| Crystal | Case | Functional | Remark | Result |
|---|---|---|---|---|
| SiF4 adsorbed on the bare a-InGaZnO4 surface (a = amorphous) | coverage 0.86 per nm², intact | rev-vdW-DF2//r2SCAN+rVV10 | not checked against measurements; one small patch, and a learned potential made the glass | adsorption energy, defined as E(adsorbate/surface) − E(surface) − E(free adsorbate) -1.41 eV |
| atomic fluorine on chlorine-terminated silicon (100) (2×1) with one chlorine per dimer atom | coverage 0.85 per nm² | HSE06-D3//r2SCAN+rVV10 | not checked against measurements; a bond of the surface opens | adsorption energy, defined as E(adsorbate/surface) − E(surface) − E(free adsorbate) -3.57 eV; E(adsorbate/surface) − E(surface) − ½E(F2) -2.80 eV |
| SiH2(NMe2)2 adsorbed on amorphous SiO2 with 4.1 OH per nm² | coverage 0.69 per nm², intact | HSE06-D3//r2SCAN+rVV10 | the same calculation in r2SCAN+rVV10 missed its lab check; one small patch, and a learned potential made the glass; the surface is metastable, as it has a lower form | adsorption energy, defined as E(adsorbate/surface) − E(surface) − E(free adsorbate) -1.06 eV |
| SiF2 over a complete fcc-hollow H adlayer on Ru(0001) | coverage 0.99 per nm², intact | rev-vdW-DF2 | not checked against measurements; a bond of the surface opens | adsorption energy, defined as E(adsorbate/surface) − E(surface) − E(free adsorbate) -1.88 eV |